DFT results

With r2SCAN meta-GGA, we obtain for V₂CoH₆ (Immm) a bulk modulus of 121 GPa.

Calculations on ScNbAl₄ (F-43m) with r2SCAN meta-GGA yield a bulk modulus of 122 GPa.

With r2SCAN meta-GGA, we obtain for MgZr₄Nb₅ (P4/mmm) a bulk modulus of 103 GPa.

With r2SCAN meta-GGA, we obtain for Li₃Ti₂B₆ (P-6m2) a bulk modulus of 75 GPa.